Computed values

crystal; space group; case; functional; result
PtAu2Zn; P4mm; -; r2SCAN meta-GGA; electronic DOS in a window of about ±0.4 eV centered on the Fermi energy 0.290 states/eV per atom
NaLiNiO2; P3m1; -; r2SCAN meta-GGA; "electronic DOS in a window of about ±0.4 eV centered on the Fermi energy 0.255 states/eV per atom; spin polarization around the Fermi energy -99.80 %; highest spin moment of any atom 1.546 μB"
Heusler VNi2Ga; -; point defect W_{V}, 1 in 8; vdW-DF2; electronic DOS in a window of about ±0.4 eV centered on the Fermi energy 0.957 states/eV per atom
Zr2ZnGa3; R-3m; point defect O_{i}×, 24-atom cell; DFT (PBEsol); electronic DOS in a window of about ±0.4 eV centered on the Fermi energy 0.429 states/eV per atom
BaAgSn; P4/nmm; -; TM; electronic DOS in a window of about ±0.4 eV centered on the Fermi energy 0.658 states/eV per atom
NbMoSeTe3; P3m1; V substituting for Nb, 1 in 4; DFT-LDA; "electronic DOS in a window of about ±0.4 eV centered on the Fermi energy 0.556 states/eV per atom; spin polarization around the Fermi energy -3.02 %; net magnetic moment of the simulation cell (spin only) 2 μB; highest spin moment of any atom 0.959 μB"
MgTi2Sn; P4/mmm; neutral Mg vacancy, 32-atom cell; r2SCAN meta-GGA; electronic DOS in a window of about ±0.4 eV centered on the Fermi energy 0.933 states/eV per atom
Ta2Co; I4/mcm; point defect Ga_{Ta}, 1 in 16; r2SCAN meta-GGA; electronic DOS in a window of about ±0.4 eV centered on the Fermi energy 0.870 states/eV per atom